Calculated properties

[MS2] Heusler TaRu2Al, at a pressure of 5 GPa: density of states within about 0.2 eV of the Fermi level = 0.031 states/eV per atom
[DFT-PBE] cubic La3GaBr3 [Pm-3m]: density of states within about 0.2 eV of the Fermi level = 0.312 states/eV per atom
[DFT (LDA)] AgAl3 [C2/m], +1.6% biaxial strain in the (001) plane, other dimensions held (remark: doubtful: the k-mesh, or the interpolation on it, may be too coarse): density of states within about 0.2 eV of the Fermi level = 0.320 states/eV per atom
[WC] delta-Ni2Al3 [P-3m1]: density of states within about 0.2 eV of the Fermi level = 0.269 states/eV per atom
[DFT (LDA)] tetragonal ordered Mn3Sn0.5Ge0.5 [P4/mmm], +1.5% uniaxial deformation along [100] (remark: not the ground state): density of states within about 0.2 eV of the Fermi level = 1.260 states/eV per atom, spin polarisation near the Fermi level = 23.69 %, largest spin moment on one atom = 1.966 μB
[DFT-PBE] C54 titanium disilicide [Fddd], ε_biax = +2.25% in the (001) plane: density of states within about 0.2 eV of the Fermi level = 0.372 states/eV per atom, energy relative to the unstrained cell = 12.56 meV/atom, mean in-plane stress, positive in tension = 6.173 GPa
[PW91] K2In3Ga3 [R3m] (remark: doubtful): density of states within about 0.2 eV of the Fermi level = 0.337 states/eV per atom
[PBE+D3(BJ)] tetragonal ZnIn2 [I4/mcm], +1.6% uniaxial deformation along [001]: density of states within about 0.2 eV of the Fermi level = 0.397 states/eV per atom